Calculated properties

Hf1 Se1 Te1, 2D sheet, both in-plane lattice constants changed by +4.8%; DFT-LDA (remark: doubtful); ionisation energy: 5.2 eV
Bi2 Pb1 Se4, 2D sheet, uniaxially strained in-plane by +1%, normal to a shortest lattice vector; GGA-PBEsol; ionisation energy: 5.9 eV
CdI2 (cadmium iodide), 2D sheet; HSE06@PBE; ionisation energy: 6.8 eV
HfSn2S4Se2, sheet, -2.4% biaxial strain in its plane; GGA-PBEsol (remark: doubtful); ionisation energy: 6.2 eV